## Nb3CN2 [P63/mcm], metal: Mg, role: anode
DFT (r2SCAN) results
average discharge voltage to a 0.05 V cutoff vs. Mg metal: 0.19 V
specific capacity for magnesium down to 0.05 V: 148 mAh/g
ΔV/V0 after Mg uptake to a lower cutoff of 0.05 V: 34 %